Computed values

Task: estimate the PBEsol on HSE06 geometries result for a defect pair of hydrogen in an interstitial position and an aluminum-site vacancy in θ-Al2O3 [C2/m, No. 12] (charge -1, spin 1/2, on the Al site with 4 O at a mean 1.77 Å, about Cs symmetry, nucleus: Al with 4 O at 1.75 to 1.80 Å, 3.13 Å from the atom with the most spin, mean of 2 alike).
Answer: ²⁷Al CQ 5.67 MHz and Voronoi atomic spin population ρ -0.001 electrons

Q: What does r²SCAN on HSE06 geometries give for aluminum-site iron in wurtzite AlN (charge +1, spin 2, about C3v symmetry, nucleus: Al with 4 N at 1.89 to 1.90 Å, 4.36 Å from the atom with the most spin, mean of 3 alike)?
A: The ²⁷Al CQ is 1.95 MHz and the Voronoi atomic spin population ρ is 0.000 electrons.